Relaxed structures from a DFT study of Cr on Zn's site in MgZnSe2 (P-4m2)

They can include metastable forms and reference structures, such as a clean host or a free molecule. Learned potentials proposed many of the starting structures, and made any amorphous part.

A periodic cell (CrMg24Se48Zn23, charge -1, net moment 5 μB), relaxed in r2SCAN+rVV10:
96
Lattice="0 8.1612 11.6317 8.1612 -12.2419 0 8.1612 12.2419 0" pbc="T T T"
Mg 8.146 -8.18 0.014
Mg 4.075 -4.079 0.002
Mg 8.154 -4.087 0.002
Mg 12.239 -4.088 0.004
Mg 4.082 0.014 0.017
Mg 16.311 0.011 0.017
Mg 4.09 4.068 0.011
Mg 8.158 8.162 0.002
Se 8.065 -10.204 1.481
Se 8.164 -6.115 1.524
Se 4.074 -2.052 1.526
Se 8.158 -2.038 1.52
Se 12.245 -2.039 1.522
Se 4.178 2.042 1.475
Se 8.194 2.041 1.517
Se 12.205 2.037 1.518
Se 4.07 6.128 1.525
Se 8.155 6.113 1.521
Se 12.24 6.114 1.522
Se 8.164 10.188 1.525
Zn 6.126 -6.133 2.906
Zn 10.194 -6.107 2.941
Zn 6.113 -2.034 2.907
Zn 10.201 -2.019 2.9
Cr 2.045 2.031 2.887
Zn 6.139 2.043 2.874
Zn 10.2 2.036 2.904
Zn 14.26 2.035 2.874
Zn 6.109 6.11 2.906
Zn 10.198 6.093 2.901
Zn 6.128 10.206 2.911
Zn 10.201 10.183 2.94
Se 6.118 -4.084 4.29
Se 10.196 -4.031 4.289
Se 6.134 0.004 4.289
Se 10.199 0.009 4.296
Se 14.264 0.002 4.292
Se 6.129 4.075 4.29
Se 10.197 4.063 4.293
Se 14.264 4.073 4.289
Se 2.034 4.164 4.326
Se 10.2 8.107 4.288
Se 6.115 8.156 4.292
Se 10.199 12.149 4.333
Mg 8.169 -8.148 5.793
Mg 8.161 -4.086 5.82
Mg 4.067 -0.01 5.798
Mg 8.155 -0.006 5.816
Mg 12.239 -0.008 5.818
Mg 4.06 4.093 5.794
Mg 8.155 4.075 5.81
Mg 12.238 4.074 5.809
Mg 4.069 8.155 5.819
Mg 8.162 8.162 5.815
Mg 12.234 8.162 5.817
Mg 8.171 12.231 5.8
Se 8.16 -2.044 7.348
Se 4.083 2.045 7.324
Se 8.166 2.039 7.339
Se 12.233 2.038 7.34
Se 8.164 6.112 7.335
Se 12.236 6.111 7.334
Se 8.158 14.288 7.324
Se 8.143 -6.12 7.357
Se 4.092 6.122 7.357
Se 4.076 10.196 7.35
Se 8.14 10.194 7.356
Se 12.261 10.195 7.356
Zn 6.126 -2.047 8.742
Zn 10.199 -2.044 8.74
Zn 6.113 2.043 8.706
Zn 10.199 2.029 8.729
Zn 2.037 6.125 8.722
Zn 6.128 6.114 8.723
Zn 10.2 6.115 8.717
Zn 14.271 6.114 8.724
Zn 6.114 10.195 8.741
Zn 10.201 10.198 8.711
Zn 6.127 14.288 8.704
Zn 10.201 14.285 8.697
Se 6.114 0.018 10.088
Se 10.198 0 10.113
Se 2.036 4.075 10.1
Se 6.117 4.074 10.104
Se 10.198 4.078 10.105
Se 14.278 4.074 10.106
Se 6.118 8.139 10.099
Se 14.275 8.139 10.1
Se 2.035 8.155 10.111
Se 10.197 8.154 10.1
Se 10.201 12.247 10.091
Se 6.122 12.263 10.085
Mg 8.152 8.166 11.627
Mg 12.24 8.163 11.627
Mg 8.155 12.236 11.62
Mg 12.242 12.234 11.623

A periodic cell (CrMg24Se48Zn23, charge +1, net moment 3 μB), relaxed in r2SCAN+rVV10:
96
Lattice="0 8.1612 11.6317 8.1612 -12.2419 0 8.1612 12.2419 0" pbc="T T T"
Se 8.144 -6.128 1.516
Se 4.096 -2.039 1.519
Se 8.164 -2.048 1.516
Se 12.239 -2.047 1.517
Se 8.195 2.036 1.506
Se 12.208 2.036 1.508
Se 4.094 6.117 1.519
Se 8.164 6.125 1.521
Se 12.236 6.125 1.521
Se 8.145 10.204 1.516
Se 8.072 -10.208 1.6
Se 4.168 2.039 1.599
Zn 10.198 -6.083 2.841
Cr 2.038 2.042 2.785
Zn 10.201 10.163 2.838
Zn 6.104 -6.114 2.903
Zn 6.14 -2.054 2.905
Zn 10.201 -2.047 2.898
Zn 10.201 2.037 2.925
Zn 6.135 6.128 2.904
Zn 10.2 6.123 2.902
Zn 6.104 10.189 2.902
Zn 6.26 2.038 2.972
Zn 14.144 2.036 2.975
Se 2.034 0.06 4.214
Se 2.037 4.02 4.219
Se 6.121 -4.084 4.288
Se 10.2 -4.104 4.28
Se 6.145 -0.015 4.294
Se 10.202 -0.014 4.289
Se 14.258 -0.017 4.296
Se 6.141 4.09 4.296
Se 10.2 4.087 4.291
Se 14.259 4.09 4.295
Se 6.117 8.159 4.286
Se 10.198 8.184 4.28
Mg 8.159 -4.088 5.813
Mg 4.101 0.023 5.794
Mg 8.18 -0.013 5.835
Mg 12.222 -0.014 5.836
Mg 4.101 4.063 5.805
Mg 8.176 4.08 5.839
Mg 12.222 4.078 5.838
Mg 16.296 4.061 5.808
Mg 4.078 8.155 5.811
Mg 8.155 8.162 5.809
Mg 12.24 8.162 5.808
Mg 8.135 12.259 5.803
Se 8.175 -6.135 7.326
Se 8.169 -2.056 7.347
Se 4.078 2.039 7.333
Se 4.065 6.108 7.324
Se 8.162 6.13 7.34
Se 12.239 6.128 7.339
Se 4.072 10.185 7.348
Se 8.166 10.215 7.315
Se 12.233 10.221 7.308
Se 8.162 14.279 7.335
Se 8.168 2.029 7.351
Se 12.236 2.027 7.352
Zn 10.201 -2.052 8.734
Zn 6.113 -2.035 8.698
Zn 6.125 2.039 8.718
Zn 10.202 2.031 8.742
Zn 2.04 6.115 8.726
Zn 6.114 6.117 8.704
Zn 10.201 6.122 8.723
Zn 14.286 6.115 8.705
Zn 6.124 10.203 8.704
Zn 10.201 10.208 8.704
Zn 6.116 14.279 8.722
Zn 10.201 14.284 8.718
Se 6.11 -0.01 10.099
Se 10.203 -0.022 10.133
Se 2.038 4.078 10.101
Se 6.112 4.081 10.091
Se 10.2 4.078 10.105
Se 14.286 4.08 10.094
Se 2.04 8.158 10.127
Se 6.119 8.164 10.092
Se 10.201 8.171 10.088
Se 14.277 8.168 10.087
Se 6.13 12.232 10.102
Se 10.201 12.243 10.088
Mg 8.142 0.006 11.62
Mg 4.079 4.075 11.618
Mg 8.152 4.083 11.613
Mg 12.244 4.083 11.616
Mg 4.096 8.149 11.623
Mg 8.166 8.15 11.616
Mg 16.301 8.147 11.615
Mg 12.232 8.151 11.617
Mg 8.173 12.249 11.625
Mg 12.229 12.248 11.625
Mg 4.1 12.252 11.624
Mg 8.157 16.316 11.618

A periodic cell (CrMg12Se24Zn11, charge +2, net moment 2 μB), relaxed in HSE06:
48
Lattice="-4.0806 -8.1612 -5.8158 4.0806 -8.1612 5.8158 -8.1612 4.0806 5.8158" pbc="T T T"
Cr -2.048 -6.12 -2.902
Zn -6.205 -6.109 -2.801
Se -2.057 -8.101 -1.623
Se -2.047 -4.141 -1.615
Se -2.034 -12.237 -1.508
Se -6.129 -8.18 -1.532
Se -6.126 -4.044 -1.502
Mg -4.141 -8.141 0.025
Mg -8.186 -4.117 -0.019
Mg -4.127 -4.113 0.038
Se -4.061 -10.187 1.498
Se -0.024 -10.188 1.514
Se -8.146 -6.121 1.515
Se -4.065 -6.13 1.536
Se -0.016 -6.128 1.548
Se -4.104 -2.052 1.508
Se -0.043 -2.056 1.502
Se 0.071 -14.277 1.604
Se -8.245 -2.034 1.615
Zn -10.21 -6.234 2.791
Zn -6.115 -10.192 2.861
Zn -2.062 -10.17 2.913
Zn -6.108 -6.138 2.907
Zn -2.075 -2.069 2.918
Zn -2.046 -6.129 2.95
Zn -6.034 -2.048 3.013
Se -6.104 -12.218 4.27
Se -6.115 -8.177 4.278
Se -2.047 -8.173 4.329
Se 2.05 -8.163 4.318
Se -6.13 -4.106 4.298
Se -2.049 -4.084 4.301
Se -6.118 0.021 4.288
Mg -0.003 -8.157 5.828
Mg -8.129 -8.107 5.78
Mg -4.105 -8.106 5.793
Mg -8.129 -4.051 5.836
Mg -4.079 -4.073 5.818
Mg -0.012 -4.065 5.809
Mg -8.115 -0.041 5.836
Mg -4.08 -0.012 5.821
Mg -8.118 4.031 5.778
Se -4.05 -6.114 7.344
Se 0.041 -6.107 7.328
Se -4.089 -2.041 7.335
Zn -6.111 -6.009 8.62
Zn -1.998 -6.102 8.716
Zn -6.111 -2.041 8.717

A periodic cell (CrMg12Se24Zn11, charge +1, net moment 3 μB), relaxed in HSE06:
48
Lattice="-4.0806 -8.1612 -5.8158 4.0806 -8.1612 5.8158 -8.1612 4.0806 5.8158" pbc="T T T"
Zn -6.263 -6.117 -2.838
Se -2.045 -8.091 -1.614
Se -2.048 -4.152 -1.612
Se -2.044 -12.229 -1.524
Se -6.137 -8.179 -1.524
Se -6.146 -4.057 -1.51
Mg -4.088 -12.23 -0.001
Mg -0.01 -12.23 -0.006
Mg -8.149 -8.168 0.033
Mg -4.1 -8.139 -0.019
Mg -8.162 -4.075 0.031
Mg -4.1 -4.12 -0.014
Se -4.082 -10.179 1.498
Se -0.034 -10.184 1.491
Se -8.128 -6.114 1.537
Se -4.072 -6.131 1.522
Se -0.006 -6.127 1.516
Se -4.033 -2.063 1.484
Se -0.002 -2.06 1.484
Se -0.096 -14.278 1.594
Se -8.078 -2.028 1.626
Zn -10.197 -6.163 2.837
Cr -10.212 -2.04 2.779
Zn -6.109 -10.193 2.911
Zn -2.064 -10.183 2.901
Zn -6.092 -6.138 2.935
Zn -2.038 -6.124 2.916
Zn -2.021 -2.06 2.903
Zn -5.97 -2.045 2.975
Se -6.118 -12.213 4.333
Se -6.113 -8.175 4.332
Se -2.049 -8.165 4.305
Se 2.029 -8.171 4.297
Se -6.091 -4.094 4.31
Se -2.038 -4.084 4.293
Se -6.094 0.007 4.309
Mg -0.011 -8.157 5.821
Mg 4.067 -8.166 5.812
Mg -4.069 -8.146 5.834
Mg -8.146 -4.053 5.788
Mg -4.057 -4.079 5.837
Mg -8.147 -0.038 5.79
Se -0.052 -6.111 7.333
Se -4.081 -6.12 7.359
Se -4.075 -2.044 7.36
Zn -6.147 -6.077 8.661
Zn -6.124 -2.041 8.718
Zn -2.055 -6.099 8.76

A periodic cell (CrMg12Se24Zn11, net moment 4 μB), relaxed in HSE06:
48
Lattice="-4.0806 -8.1612 -5.8158 4.0806 -8.1612 5.8158 -8.1612 4.0806 5.8158" pbc="T T T"
Zn -2.047 -10.189 -2.891
Zn -6.146 -6.14 -2.918
Se -2.048 -12.24 -1.522
Se -6.143 -8.167 -1.513
Se -6.107 -4.095 -1.536
Se -1.991 -4.078 -1.477
Se -2.094 -8.177 -1.435
Mg -0.003 -8.164 0.017
Mg -8.17 -8.141 0.018
Mg -8.145 -4.057 -0.016
Mg -4.075 -4.093 -0.004
Mg -4.141 -8.172 0.051
Se -0.065 -14.326 1.467
Se -4.085 -10.222 1.542
Se 0.003 -10.225 1.517
Se -8.173 -6.088 1.53
Se -4.094 -6.113 1.536
Se 0.004 -6.121 1.529
Se -8.092 -1.983 1.46
Se -4.055 -2.046 1.51
Se 0.004 -2.033 1.538
Zn -6.123 -10.201 2.918
Zn -2.03 -10.209 2.907
Zn -6.135 -6.101 2.918
Zn -2.039 -6.111 2.9
Zn 2.043 -6.122 2.911
Cr -10.188 -2.058 2.893
Zn -6.088 -2.019 2.892
Zn -2.035 -2.047 2.917
Se -6.12 -12.241 4.298
Se -6.123 -8.152 4.29
Se -2.014 -8.155 4.265
Se 2.024 -8.179 4.273
Se -6.134 -4.056 4.294
Se -2.046 -4.084 4.301
Se -6.11 0.011 4.293
Mg -8.165 -8.183 5.807
Mg 0 -8.165 5.813
Mg -4.053 -8.122 5.763
Mg -4.09 -4.065 5.816
Mg -0.006 -4.082 5.817
Mg -8.12 0.007 5.848
Se -4.082 -6.112 7.326
Se -0.019 -6.125 7.328
Se -4.08 -2.029 7.343
Zn -6.115 -6.139 8.713
Zn -2.047 -6.113 8.72
Mg -4.102 -4.112 11.599

A periodic cell (CrMg12Se24Zn11, charge -1, net moment 5 μB), relaxed in HSE06:
48
Lattice="-4.0806 -8.1612 -5.8158 4.0806 -8.1612 5.8158 -8.1612 4.0806 5.8158" pbc="T T T"
Mg -4.101 -8.15 -5.799
Zn -2.034 -10.211 -2.875
Zn -6.154 -6.13 -2.938
Se -2.045 -12.264 -1.522
Se -2.043 -8.25 -1.465
Se -6.126 -8.162 -1.515
Se -6.13 -4.097 -1.533
Se -2.043 -3.996 -1.474
Mg -0.01 -12.259 0.015
Mg -8.161 -8.15 0.003
Mg -4.071 -8.17 -0.003
Mg -0.012 -8.173 -0.009
Mg -8.152 -4.063 0.011
Mg -4.076 -4.067 -0.019
Mg -0.016 -4.067 -0.011
Se -0.108 -14.285 1.476
Se -4.093 -10.211 1.534
Se 0.001 -10.205 1.523
Se -8.157 -6.119 1.526
Se -4.083 -6.114 1.515
Se 0.007 -6.118 1.507
Se -8.051 -2.033 1.468
Se -4.036 -2.033 1.522
Se 0.029 -2.041 1.526
Zn -6.122 -10.203 2.928
Zn -2.033 -10.213 2.909
Zn 2.025 -10.199 2.934
Zn -6.119 -6.111 2.912
Zn -2.031 -6.112 2.889
Zn 2.039 -6.122 2.908
Cr -10.198 -2.045 2.885
Zn -6.088 -2.032 2.877
Zn -2.002 -2.032 2.901
Se -6.132 -12.241 4.312
Se -6.122 -8.154 4.303
Se -2.036 -8.15 4.271
Se 2.031 -8.144 4.287
Se -6.112 -4.069 4.297
Se -2.033 -4.078 4.292
Se -6.117 0.002 4.299
Mg -4.066 -8.169 5.82
Mg -0.005 -8.164 5.808
Mg -4.075 -4.077 5.813
Mg 0.003 -4.086 5.82
Se -4.104 -6.112 7.33
Se -0.058 -6.127 7.335
Se -4.076 -2.036 7.337
Zn -2.08 -6.116 8.733

A periodic cell (CrMg12Se24Zn11, charge +4), relaxed in HSE06:
48
Lattice="-4.0806 -8.1612 -5.8158 4.0806 -8.1612 5.8158 -8.1612 4.0806 5.8158" pbc="T T T"
Se -3.881 -6.129 -4.126
Cr -2.053 -6.128 -2.901
Zn -6.364 -6.11 -2.713
Se -2.036 -7.986 -1.706
Se -2.052 -4.285 -1.688
Se -6.111 -8.192 -1.552
Se -2.048 -12.254 -1.493
Se -6.09 -4.03 -1.521
Mg -8.173 -4.161 -0.081
Mg -4.192 -8.14 0.063
Mg -4.187 -4.139 0.111
Se -4.052 -10.192 1.48
Se -0.034 -10.218 1.542
Se -8.138 -6.095 1.52
Se -4.083 -2.049 1.496
Se -0.052 -2.039 1.52
Se -4.044 -6.152 1.56
Se -0.027 -6.133 1.575
Se -8.38 -2.017 1.709
Zn -10.208 -6.381 2.712
Zn -6.119 -10.187 2.802
Zn -2.093 -10.145 2.911
Zn -6.098 -6.156 2.902
Zn -2.086 -2.104 2.934
Zn -2.041 -6.135 2.988
Zn -5.87 -2.041 3.116
Se -6.082 -12.187 4.24
Se -6.111 -8.203 4.256
Se -2.035 -8.184 4.341
Se 2.048 -8.126 4.34
Se -6.162 -4.121 4.282
Se -2.074 -4.094 4.315
Se -6.14 0.048 4.275
Mg -8.121 -8.043 5.715
Mg -4.106 -8.027 5.725
Mg -8.089 3.956 5.707
Mg -0.005 -8.153 5.834
Mg -4.098 -4.077 5.822
Mg -0.036 -4.057 5.801
Mg -4.079 -0.003 5.807
Mg -8.076 -4.053 5.903
Mg -8.058 -0.051 5.897
Se 0.029 -6.099 7.307
Se -4.102 -2.031 7.311
Se -4.057 -6.134 7.37
Zn -6.118 -5.844 8.553
Zn -1.984 -6.076 8.703
Zn -6.096 -2.031 8.71

A periodic cell (CrMg12Se24Zn11, charge +4), relaxed in HSE06 with forces of up to 0.15 eV/Å left:
48
Lattice="-4.0806 -8.1612 -5.8158 4.0806 -8.1612 5.8158 -8.1612 4.0806 5.8158" pbc="T T T"
Cr -2.05 -6.119 -2.903
Zn -6.217 -6.113 -2.809
Se -2.042 -8.123 -1.639
Se -2.042 -4.132 -1.625
Se -2.016 -12.234 -1.496
Se -6.119 -8.2 -1.54
Se -6.14 -4.044 -1.498
Mg -4.074 -12.217 -0.02
Mg -4.102 -8.142 -0.026
Mg -12.21 -4.109 0.001
Mg -8.188 -4.083 0.004
Mg -4.1 -4.133 -0.011
Se -4.074 -10.173 1.527
Se -0.028 -10.177 1.529
Se -8.146 -6.127 1.511
Se -4.099 -2.085 1.512
Se -0.021 -2.087 1.501
Se 0.049 -14.279 1.626
Se -4.064 -6.146 1.556
Se 0.016 -6.132 1.551
Se -8.231 -2.02 1.619
Zn -10.196 -6.243 2.802
Zn -6.123 -10.17 2.864
Zn -2.057 -10.177 2.901
Zn -6.116 -6.131 2.894
Zn -2.013 -6.128 2.903
Zn 2.05 -6.116 2.95
Zn -2.049 -2.066 2.864
Zn -6.037 -2.051 2.983
Se -6.122 -12.22 4.279
Se -6.126 -8.164 4.29
Se -2.06 -8.162 4.333
Se 2.041 -8.159 4.342
Se -6.139 -4.099 4.285
Se -2.044 -4.092 4.296
Se -6.105 0.018 4.274
Mg -0.003 -8.156 5.835
Mg -8.138 -8.124 5.824
Mg -4.118 -8.106 5.823
Mg -8.153 -4.058 5.817
Mg -4.095 -4.078 5.796
Mg -8.121 -0.052 5.8
Mg -4.066 -0.015 5.804
Se 0.025 -6.096 7.347
Se -4.069 -6.099 7.368
Se -4.096 -2.057 7.362
Zn -6.137 -5.983 8.64
Zn -2.019 -6.093 8.696

A periodic cell (CrMg12Se24Zn11, charge -2), relaxed in HSE06:
48
Lattice="-4.0806 -8.1612 -5.8158 4.0806 -8.1612 5.8158 -8.1612 4.0806 5.8158" pbc="T T T"
Cr -2.28 -6.122 -3.007
Zn -6.129 -6.119 -2.91
Zn -2.014 -10.101 -2.829
Se -2.016 -12.216 -1.514
Se -6.126 -8.174 -1.52
Se -2.026 -8.061 -1.51
Se -2.022 -4.177 -1.531
Se -6.135 -4.074 -1.502
Mg -0.006 -8.163 0.01
Mg -8.162 -8.143 0.006
Mg -4.054 -8.125 -0.031
Mg -12.18 -4.101 -0.01
Mg -4.04 -4.102 -0.038
Mg -0.011 -4.06 0.005
Mg -8.164 -4.025 0.052
Se -0.12 -14.278 1.415
Se -4.068 -10.189 1.482
Se 0.027 -10.203 1.549
Se -8.15 -6.109 1.53
Se -4.075 -6.112 1.536
Se 0.04 -6.112 1.539
Se -4.062 -2.066 1.494
Se 0.058 -2.027 1.544
Se -8.311 -2.045 1.587
Zn -6.186 -2.03 2.8
Zn -6.095 -10.2 2.89
Zn -2.034 -10.209 2.908
Zn -6.116 -6.087 2.911
Zn -2.02 -6.125 2.903
Zn 2.063 -6.116 2.948
Zn -2.017 -2.044 2.874
Zn 2.046 -10.282 2.998
Se -6.082 -12.25 4.258
Se -6.085 -8.153 4.269
Se -2.049 -8.166 4.305
Se 2.068 -8.174 4.304
Se -6.117 -4.057 4.3
Se -2.036 -4.084 4.301
Se -6.118 -0.013 4.301
Mg 0.012 -8.175 5.812
Mg -8.114 -8.132 5.807
Mg -4.084 -4.094 5.819
Mg 0.015 -4.101 5.813
Mg -4.083 -8.224 5.867
Se -4.101 -6.134 7.336
Se -0.036 -6.136 7.342
Se -4.073 -2.038 7.341
Zn -2.072 -6.15 8.725

A periodic cell (CrMg12Se24Zn11, charge -2, net moment 4 μB), relaxed in HSE06 with forces of up to 0.11 eV/Å left:
48
Lattice="-4.0806 -8.1612 -5.8158 4.0806 -8.1612 5.8158 -8.1612 4.0806 5.8158" pbc="T T T"
Cr -2.137 -6.122 -2.955
Zn -2.032 -10.179 -2.873
Zn -6.173 -6.127 -2.928
Se -2.034 -12.246 -1.531
Se -6.128 -8.151 -1.508
Se -6.127 -4.104 -1.522
Se -2.021 -4.004 -1.451
Se -2.02 -8.233 -1.447
Mg -4.071 -12.239 -0.005
Mg -4.067 -8.162 -0.013
Mg -8.167 -8.149 0.003
Mg -12.234 -4.081 0.002
Mg -8.154 -4.069 0.012
Mg -4.069 -4.075 -0.019
Se -0.166 -14.279 1.422
Se -4.075 -10.202 1.52
Se 0.025 -10.206 1.525
Se -8.167 -6.12 1.524
Se -4.072 -6.117 1.506
Se 0.016 -6.115 1.511
Se -8.096 -2.045 1.48
Se -4.06 -2.044 1.52
Se 0.026 -2.031 1.533
Zn -6.107 -10.203 2.918
Zn -2.024 -10.216 2.913
Zn 2.038 -10.215 2.945
Zn -6.112 -6.108 2.908
Zn -2.03 -6.118 2.907
Zn -6.121 -2.035 2.879
Zn -2.023 -2.03 2.913
Se -6.115 -12.249 4.303
Se -6.106 -8.156 4.297
Se -2.04 -8.161 4.292
Se 2.046 -8.151 4.286
Se -6.109 -4.067 4.296
Se -2.04 -4.074 4.306
Se -6.119 -0.006 4.302
Mg -8.151 -8.157 5.812
Mg -4.072 -8.182 5.829
Mg 0.006 -8.175 5.808
Mg -8.147 -4.088 5.821
Mg -4.082 -4.08 5.819
Mg -8.154 0.018 5.823
Se -4.108 -6.119 7.328
Se -0.065 -6.125 7.316
Se -4.073 -2.034 7.332
Zn -2.08 -6.13 8.735
Zn -6.11 -2.036 8.72

A periodic cell (CrMg12Se24Zn11, charge +4, net moment 4 μB), relaxed in HSE06:
48
Lattice="-4.0806 -8.1612 -5.8158 4.0806 -8.1612 5.8158 -8.1612 4.0806 5.8158" pbc="T T T"
Cr -2.05 -6.119 -2.894
Zn -6.185 -6.112 -2.808
Se -2.039 -8.106 -1.632
Se -2.032 -4.139 -1.618
Se -2.006 -12.232 -1.52
Se -6.119 -8.191 -1.53
Se -6.139 -4.047 -1.492
Mg -4.069 -12.234 -0.024
Mg -4.108 -8.145 -0.018
Mg -8.2 -4.095 -0.011
Mg -4.101 -4.113 -0.005
Se -4.073 -10.185 1.526
Se -0.028 -10.181 1.518
Se -8.141 -6.119 1.502
Se 0.005 -6.133 1.545
Se -4.111 -2.072 1.532
Se -0.033 -2.066 1.504
Se 0.069 -14.275 1.616
Se -4.049 -6.133 1.552
Se -8.255 -2.032 1.613
Zn -10.197 -6.224 2.79
Zn -6.131 -10.187 2.874
Zn -2.049 -10.188 2.91
Zn -6.112 -6.122 2.895
Zn -2.012 -6.137 2.943
Zn 2.053 -6.127 2.94
Zn -2.057 -2.063 2.888
Zn -6.066 -2.043 2.993
Se -6.136 -12.217 4.269
Se -6.122 -8.163 4.259
Se -2.074 -8.177 4.324
Se 2.03 -8.169 4.319
Se -6.129 -4.101 4.284
Se -2.037 -4.087 4.297
Se -6.11 0.02 4.281
Mg -0.01 -8.161 5.834
Mg -8.129 -8.115 5.816
Mg -4.13 -8.108 5.833
Mg -8.134 -4.061 5.824
Mg -4.093 -4.08 5.803
Mg -8.108 -0.035 5.826
Mg -4.071 -0.002 5.805
Mg -8.136 4.044 5.81
Se -4.061 -6.1 7.349
Se -4.101 -2.045 7.337
Se 0.034 -6.106 7.364
Zn -6.125 -6.013 8.629
Zn -2.025 -6.098 8.709

A periodic cell (CrMg12Se24Zn11, charge -2, net moment 4 μB), relaxed in HSE06:
48
Lattice="-4.0806 -8.1612 -5.8158 4.0806 -8.1612 5.8158 -8.1612 4.0806 5.8158" pbc="T T T"
Zn -2.029 -10.207 -2.875
Zn -6.171 -6.126 -2.923
Se -2.042 -12.262 -1.516
Se -6.134 -8.156 -1.504
Se -2.032 -8.236 -1.473
Se -6.139 -4.097 -1.521
Se -2.041 -4.008 -1.483
Mg 0.004 -12.256 0.013
Mg -4.078 -12.241 0.003
Mg -8.167 -8.157 0.012
Mg -4.066 -8.166 -0.016
Mg -8.16 -4.072 0.02
Mg -4.076 -4.069 -0.027
Mg -0.012 -4.069 -0.017
Mg -0.018 0.005 0.013
Se -0.137 -14.286 1.459
Se -4.088 -10.203 1.518
Se -0.001 -10.199 1.515
Se -8.158 -6.127 1.529
Se -4.077 -6.115 1.496
Se 0.004 -6.121 1.5
Se -8.028 -2.036 1.461
Se -4.028 -2.035 1.509
Se 0.026 -2.046 1.525
Cr -10.204 -2.046 2.828
Zn -6.114 -10.202 2.932
Zn -2.041 -10.21 2.916
Zn 2.014 -10.197 2.934
Zn -6.104 -6.117 2.913
Zn -2.036 -6.117 2.894
Zn -6.069 -2.033 2.894
Zn -2.005 -2.031 2.92
Se -6.13 -12.24 4.319
Se -6.114 -8.156 4.308
Se -2.047 -8.15 4.288
Se 2.023 -8.142 4.296
Se -6.095 -4.072 4.295
Se -2.037 -4.08 4.304
Se -6.112 -0.001 4.305
Mg -4.075 -8.164 5.834
Mg -0.017 -8.158 5.812
Mg -8.155 -4.091 5.795
Mg -4.076 -4.078 5.822
Se -4.108 -6.107 7.341
Se -0.063 -6.12 7.329
Se -4.078 -2.04 7.34
Zn -6.127 -2.04 8.71
Zn -2.082 -6.117 8.751

A periodic cell (CrMg12Se24Zn11, charge +2, net moment 2 μB), relaxed in DD-RSH-CAM:
48
Lattice="-4.0806 -8.1612 -5.8158 4.0806 -8.1612 5.8158 -8.1612 4.0806 5.8158" pbc="T T T"
Cr -2.047 -6.122 -2.868
Zn -6.197 -6.109 -2.81
Se -2.057 -8.165 -1.587
Se -2.048 -4.082 -1.582
Se -2.037 -12.241 -1.489
Se -6.132 -8.177 -1.518
Se -6.127 -4.047 -1.489
Mg -4.151 -8.143 0.028
Mg -8.184 -4.111 -0.022
Mg -4.134 -4.107 0.041
Se -4.059 -10.188 1.482
Se -0.032 -10.19 1.497
Se -8.14 -6.119 1.497
Se -4.063 -6.129 1.519
Se -0.018 -6.127 1.532
Se -4.103 -2.051 1.495
Se -0.05 -2.055 1.483
Se 0.07 -14.278 1.577
Se -8.242 -2.032 1.589
Zn -10.21 -6.257 2.771
Zn -6.113 -10.193 2.861
Zn -2.065 -10.172 2.918
Zn -6.105 -6.136 2.908
Zn -2.077 -2.067 2.921
Zn -2.048 -6.129 2.953
Zn -6.042 -2.046 3.004
Se -6.104 -12.218 4.283
Se -6.114 -8.177 4.292
Se -2.043 -8.173 4.342
Se 2.045 -8.158 4.337
Se -6.124 -4.104 4.313
Se -2.048 -4.083 4.315
Se -6.114 0.02 4.304
Mg -0.008 -8.157 5.834
Mg -8.128 -8.112 5.779
Mg -4.101 -8.11 5.789
Mg -8.119 -4.052 5.837
Mg -4.076 -4.074 5.817
Mg -0.018 -4.067 5.814
Mg -8.108 -0.039 5.834
Mg -4.079 -0.012 5.82
Mg -8.117 4.036 5.777
Se -4.047 -6.117 7.327
Se 0.042 -6.108 7.314
Se -4.089 -2.041 7.321
Zn -6.112 -5.987 8.604
Zn -1.996 -6.104 8.716
Zn -6.112 -2.041 8.712

A periodic cell (CrMg12Se24Zn11, charge +1, net moment 3 μB), relaxed in DD-RSH-CAM:
48
Lattice="-4.0806 -8.1612 -5.8158 4.0806 -8.1612 5.8158 -8.1612 4.0806 5.8158" pbc="T T T"
Zn -6.263 -6.117 -2.836
Se -2.044 -8.079 -1.593
Se -2.049 -4.164 -1.591
Se -2.047 -12.227 -1.511
Se -6.136 -8.18 -1.509
Se -6.143 -4.055 -1.496
Mg -4.088 -12.231 -0.002
Mg -0.014 -12.225 -0.01
Mg -8.148 -8.168 0.033
Mg -4.1 -8.139 -0.017
Mg -8.159 -4.079 0.029
Mg -4.1 -4.118 -0.011
Se -4.081 -10.18 1.482
Se -0.033 -10.183 1.478
Se -8.129 -6.115 1.523
Se -4.072 -6.13 1.507
Se -0.008 -6.127 1.501
Se -4.036 -2.062 1.469
Se -0.001 -2.06 1.47
Se -0.101 -14.278 1.567
Se -8.074 -2.028 1.601
Zn -10.198 -6.155 2.844
Cr -10.213 -2.04 2.771
Zn -6.108 -10.192 2.91
Zn -2.063 -10.183 2.9
Zn -6.092 -6.14 2.935
Zn -2.039 -6.125 2.917
Zn 2.036 -6.122 2.902
Zn -2.021 -2.06 2.902
Zn -5.97 -2.045 2.978
Se -6.118 -12.211 4.35
Se -6.113 -8.177 4.349
Se -2.047 -8.165 4.319
Se 2.027 -8.172 4.31
Se -6.092 -4.096 4.326
Se -2.038 -4.084 4.307
Se -6.094 0.01 4.324
Mg -0.01 -8.156 5.821
Mg 4.063 -8.171 5.808
Mg -4.066 -8.141 5.832
Mg -8.145 -4.054 5.79
Mg -4.057 -4.08 5.837
Mg -8.147 -0.037 5.792
Se -4.082 -6.119 7.346
Se -0.05 -6.111 7.319
Se -4.076 -2.045 7.345
Zn -6.148 -6.084 8.668
Zn -2.055 -6.097 8.76
